Simulation summary

trigonal selenium [P3_121], at 4 GPa by DFT (PBEsol) => ρ_calc 6.062 g/cm³, avg. NN distance r_NN 2.466 Å, shortest Se nearest-neighbor distance 2.466 Å; vs experiment: Se (granular) at ambient pressure: density = 4.8 g/cm³
rhombohedral thallium bismuth telluride [R-3m] by DFT (PBE) => ρ_calc 7.648 g/cm³, avg. NN distance r_NN 3.252 Å, length of lattice vector a 4.584 Å, unit-cell edge length c 23.93 Å, average distance from the Bi site to its 6 nearest neighbors 3.185 Å; vs experiment: density = 8.15 g/cm³ (X-ray density), a = 4.526, c = 23.116 Å (CsCl2I type)
B11 TiAg [P4/nmm] by DFT (PBE) => ρ_calc 7.499 g/cm³, avg. NN distance r_NN 2.798 Å, length of lattice vector a 3.263 Å, unit-cell edge length c 6.478 Å, average distance from the Ag site to its 9 nearest neighbors 2.871 Å; vs experiment: a = 4.11 Å (tP4)
hexagonal Ni7Al2Ge2 [P-6m2] by DFT (PBE) => ρ_calc 7.399 g/cm³, avg. NN distance r_NN 2.378 Å, length of lattice vector a 3.987 Å, unit-cell edge length c 9.946 Å, average distance from the Ge site to its 10 nearest neighbors 2.527 Å